Calculated properties

r²SCAN+rVV10 run on CrMnAsF (#59) finished: formation energy = -1.11 eV per atom